{"compound": "hexagonal Ti5PtSb3", "space_group": "No. 193", "method": "DFT-r2SCAN", "Ti 3d partial density of states at the Fermi level per eV per Ti atom": 0.87, "Pt 5d partial density of states at the Fermi level per eV per Pt atom": 0.25, "Sb 5s partial density of states at the Fermi level per eV per Sb atom": 0.012, "Sb 5p partial density of states at the Fermi level per eV per Sb atom": 0.088}
{"compound": "trigonal BaMnV2O8", "space_group": "No. 147", "method": "r2SCAN+U", "electron effective mass m* [m₀]": 13.00}
{"compound": "Pb2RhF8", "space_group": "P-1", "method": "r2SCAN shifted to the HSE06 gap", "n(589 nm) nearly ⊥ bc": 1.58, "refractive index (589 nm, 29° from c)": 1.86, "refractive index n at 47° from [010] (λ = 589 nm)": 1.89}
{"compound": "hexagonal Ti5Ir3", "space_group": "No. 193", "method": "DFT-r2SCAN", "total spin magnetization with SOC [μB per formula unit]": 0.81}
{"compound": "Rb3Ge2Cl7", "space_group": "I4/mmm", "method": "r2SCAN+rVV10", "hole effective mass in the ab plane [m₀]": 0.12}
{"compound": "triclinic PdAuF5", "space_group": "No. 2", "method": "DFT-r2SCAN", "average Bader volume of Pd [Å^3]": 14.3, "average Bader volume of Au [Å^3]": 19.5, "average Bader volume of F [Å^3]": 14.1}
{"compound": "rhombohedral TlBi2NiO6", "space_group": "No. 146", "method": "r2SCAN+U", "electron effective mass m* [m₀]": 2.00}
{"compound": "rhombohedral Ba8W3Re2O24", "space_group": "No. 166", "method": "DFT-HSE06", "theoretical direct gap Eg^dir [eV]": 0.39, "theoretical Eg^SOC [eV]": 0.31, "theoretical lowest direct energy gap with spin–orbit effects [eV]": 0.31}
{"compound": "Cu6ScO8", "space_group": "Fm-3m", "method": "DFT-r2SCAN", "magnetic moment per atom [μB per atom]": 0.1}
{"compound": "tetragonal LaPdPtSi", "space_group": "No. 129", "method": "DFT-r2SCAN", "ratio of absorption cross-section to particle volume for a small sphere suspended in water at wavelengths of 400 to 700 nm [μm²/μm³]": 17, "ratio of absorption cross-section to particle volume for a small sphere suspended in water at wavelengths of 700 to 1350 nm [μm²/μm³]": 9.3}
{"compound": "monoclinic CuSe3O9", "space_group": "No. 9", "method": "r2SCAN+U", "average spin moment per Cu atom including induced moments [μ_B]": 1}
{"compound": "trigonal Bi3SBr7", "space_group": "No. 156", "method": "r2SCAN+rVV10 shifted to the HSE06 gap", "long-wavelength limit of the optical refractive index n∞": 2.41, "ion-clamped dielectric constant": 5.79, "589 nm refractive index": 2.58, "long-wavelength refractive-index anisotropy": 0.092, "589 nm birefringence": 0.117, "Abbe coefficient": 10}
{"compound": "monoclinic Fe3Rh2Ir4", "space_group": "No. 12", "method": "DFT-r2SCAN", "average Bader volume of Fe [Å^3]": 9.7, "average Bader volume of Rh [Å^3]": 14.0, "average Bader volume of Ir [Å^3]": 16.1}
{"compound": "monoclinic Sr2RhSn2", "space_group": "No. 12", "method": "DFT-r2SCAN", "N(EF) with SOC [per eV per atom]": 0.52}
{"compound": "orthorhombic YMn2Si3", "space_group": "No. 63", "method": "DFT-r2SCAN", "resistivity–mean free path product along the worst axis [×10⁻¹⁶ Ω m²]": 40.1}
{"compound": "CaMn3O(PO4)3", "space_group": "P21/m", "method": "r2SCAN+U", "electron density-of-states effective mass [m₀]": 2.5, "effective DOS Nc (T = 300 K) [per cm³]": 9.8e+19, "CB1–CB2 separation within the CBM spin channel [eV]": 0.15, "ΔE from CBM to opposite-spin CBM [eV]": 2.43, "valence-band hole effective mass [m₀]": 5.3, "hole DOS mass mdh [m₀]": 3.4}